[r2SCAN] amorphous InGaZnO4, In atom (neighbours O at 2.05, 2.15, 2.16, 2.21 and 2.39 Å; nearest metal Zn at 2.93 Å; 2.14 Å from the defect) at an O vacancy (charge +1; the missing O was bonded to 3 In and 1 Ga; nearest metals In at 2.0 Å, In at 2.1 Å, In at 2.4 Å, Ga at 2.4 Å and Ga at 2.9 Å) (remark: a learned potential made the glass; this form is never the stable one in HSE06): s-orbital spin population in the atom's PAW sphere = 0.012 electrons, n_p↑ − n_p↓ within the atomic PAW sphere = 0.014 electrons, l = 2 spin population in the atom's PAW augmentation sphere = 0.009 electrons